Calculated properties

When LaTi4Se8 (R-3m) is calculated with r²SCAN, the bulk modulus −V(∂P/∂V) is 46.6 GPa.
When monoclinic Ga2Sc8Si (#12) is calculated with r²SCAN, the bulk modulus −V(∂P/∂V) is 64.8 GPa.